| Crystal | Space group | Case | Theory | Remark | Result |
|---|---|---|---|---|---|
| SrCaCd₂P₃ | Cm | - | PBEsol | - | electron effective mass 0.22 m_e |
| Ti₂Cu₂Al₁₁Ga | C2/m | middle dopant pair | HSE06 | - | density of states within about 0.4 eV of the Fermi level 0.248 states/eV per atom |
| CrTi₃TaC₅ | R3m | Nb replacing Ti (site 3 of 3), 1 out of 12 | r2SCAN+rVV10 | doubtful: it includes the strain energy of another functional's geometry | substitution energy 0.38 eV |
| Ca₂SnBiO₆ | R3 | neutral H interstitial, 30 atoms per supercell, pure elements as reference | HSE06 | doubtful: it includes the strain energy of another functional's geometry | formation energy 0.87 eV |
| C15b MgPrNi₄ | - | - | PBEsol | - | density of states within about 0.4 eV of the Fermi level 1.761 states/eV per atom; spin polarisation near the Fermi level 68.48 %; largest spin moment on one atom 1.638 μB |
| Ni3Zn2B | C2/m | - | HISS | - | density of states within about 0.4 eV of the Fermi level 0.264 states/eV per atom |
| HfCoAs | Pnma | - | r2SCAN | - | formation energy -0.79 eV/atom |
| Co3Zn2Ge2 | - | (0001) film, about 13 Å thick (on the ordered crystal's own axes), with Ag for the outermost Zn | PBEsol | - | density of states within about 0.2 eV of the Fermi level 0.803 states/eV per atom |
| alpha-NbPd₃ | - | Zr replacing Pd (site 1 of 2), 1 out of 27 | r2SCAN+SOC | - | density of states within about 0.4 eV of the Fermi level 0.524 states/eV per atom |
| GeBi₂Te₄ | R-3m | Sc replacing Ge, 1 out of 4 | r2SCAN | doubtful: it includes the strain energy of another functional's geometry | substitution energy -2.61 eV |
| Ir₂Co₃ | I4/mmm | Pd replacing Ir, 1 out of 10 | LDA | doubtful: it includes the strain energy of another functional's geometry | substitution energy 0.28 eV |
| ScMnPb | P4/nmm | - | r2SCAN+rVV10 | - | calculated band gap 0.00 eV |